First-principles data

At the PBEsol level, Ti4AgAu3Zn8 in I4/mmm shows an average DOS within approximately ±0.4 eV of the Fermi level of 0.873 states/eV per atom. At the PBEsol level, a Fe dopant on a Co site in CoSi$_{4}$ in P3$_{1}$21 (on 1 of 6 sublattice sites) shows an average DOS within approximately ±0.4 eV of the Fermi level of 0.237 states/eV per atom. According to HSE06, a Sc dopant on a Bi site in anti-ThCr2Si2-type BiLa$_{2}$O$_{2}$ (on 1 of 5 sublattice sites) has an average DOS within approximately ±0.4 eV of the Fermi level of 0.147 states/eV per atom. According to r²SCAN, Al$_{2}$Ga$_{5}$N$_{5}$As$_{2}$ in Cm has an average DOS within approximately ±0.4 eV of the Fermi level of 0.046 states/eV per atom. At the WC level, BiInMnZr$_{6}$ in P$\bar{6}$ shows an average DOS within approximately ±0.4 eV of the Fermi level of 1.053 states/eV per atom. At the HSE06 level, a Ti dopant on a Zr site (13-fold site) in FeZr$_{6}$Sb$_{2}$ in P$\bar{6}$2m (with 2.78% titanium) (remark: doubtful: the cells may differ in a second way, such as a distortion that only some of them made, so their differences needn't come from the stated change) shows an average DOS within approximately ±0.4 eV of the Fermi level of 0.591 states/eV per atom. At the MS1 level, Ni$_{12}$Sc$_{2}$P$_{7}$ in P$\bar{6}$ shows an average DOS within approximately ±0.4 eV of the Fermi level of 0.509 states/eV per atom. According to HSE06, Sc4TeSe in P21/m has an average DOS within approximately ±0.4 eV of the Fermi level of 0.762 states/eV per atom. According to optB88-vdW, Sc2Pd2Ge in C2/c has an average DOS within approximately ±0.4 eV of the Fermi level of 0.570 states/eV per atom. According to HSE06, Al substituting for Zn (6-fold site) in SrZn5 in P6/mmm (1 in 30) has an average DOS within approximately ±0.4 eV of the Fermi level of 0.326 states/eV per atom. According to HSE06, Sn$_{3}$Zn$_{6}$Ba$_{2}$ in P31m has an average DOS within approximately ±0.4 eV of the Fermi level of 0.214 states/eV per atom. At the GFN1-xTB (tight binding) level, a Zr dopant on a Ti site (site 2 of 2) in NiTi$_{3}$S$_{6}$ in P$\bar{3}$1c (on 1 of 12 sublattice sites) shows an average DOS within approximately ±0.4 eV of the Fermi level of 1.942 states/eV per atom.